{"formula": "alpha-cristobalite SiO2 (101) surface, single silanol coverage 4.9 /nm²", "case": "reaction Hf-O-H* + AlMe3 → Hf-O-AlMe2* + CH4 (next cycle's ligand exchange; following O-H* + HfCl4 → O-HfCl3* + HCl and then O-HfCl3* + H2O → O-HfCl2(OH)* + HCl and then O-HfCl2(OH)* + H2O → O-HfCl(OH)2* + HCl and then O-HfCl(OH)2* + H2O → O-Hf(OH)3* + HCl; the grafted Hf is bonded to one O and one OH of the surface), 1.63 nm² supercell", "xc": "HSE06-D3(BJ)//r2SCAN+rVV10", "remark": "r2SCAN+rVV10 missed its lab check on barriers", "activation barrier relative to the adsorbed state [eV]": 0.67, "TS energy vs. separated reactants [eV]": -0.85, "E_a,rev (from adsorbed products) [eV]": 1.46, "overall activation energy, largest rise from any state to a later one, with desorption included [eV]": 0.67}
{"formula": "otherwise H-covered Si(110)", "case": "reaction I* + H* → HI(g) (recombinative desorption) at two bonded surface atoms (Si-I and Si-H), 1.25 nm² cell", "xc": "RPBE//r2SCAN+rVV10", "remark": "r2SCAN+rVV10 missed its lab check on barriers", "activation energy [eV]": 2.60}